DFT results

Within r²SCAN, monoclinic FeKS2 (C2/c) is found to have a shear modulus μ of 11 GPa and a Young's modulus of 29 GPa.
inverse trirutile WCr2O6 (P4_2/mnm) was studied in r2SCAN+U, where its shear modulus μ equals 115 GPa and its Young's modulus equals 296 GPa.
Cd5P2I4 (C222) was studied in r2SCAN+rVV10, where its shear modulus μ equals 11 GPa and its Young's modulus equals 30 GPa.
Within r²SCAN, NiCu7 (Fm-3m) is found to have a shear modulus μ of 63 GPa and a Young's modulus of 168 GPa.
Within r²SCAN, rhombohedral TaNaO3 (R3c) is found to have a shear modulus μ of 79 GPa and a Young's modulus of 199 GPa.
Within r2SCAN+rVV10, Ca2Bi (I4/mmm) is found to have a shear modulus μ of 28 GPa and a Young's modulus of 66 GPa.
trigonal NiMg2O3 (P-3m1) was studied in r2SCAN+U, where its shear modulus μ equals 126 GPa and its Young's modulus equals 306 GPa.
tetragonal ordered Mg0.875Zn0.125O (P4/mmm) was studied in r²SCAN, where its shear modulus μ equals 126 GPa and its Young's modulus equals 303 GPa.
Within r²SCAN, orthorhombic Pd2W (Immm) is found to have a shear modulus μ of 115 GPa and a Young's modulus of 301 GPa.
Within r²SCAN, tetragonal Sn2Ru4TaY (I4_1/amd) is found to have a shear modulus μ of 108 GPa and a Young's modulus of 275 GPa.
monoclinic Si13As9 (P2/m) was studied in r²SCAN, where its shear modulus μ equals 20 GPa and its Young's modulus equals 47 GPa.
tetragonal PtSr4As2 (I-42d) was studied in r²SCAN, where its shear modulus μ equals 23 GPa and its Young's modulus equals 58 GPa.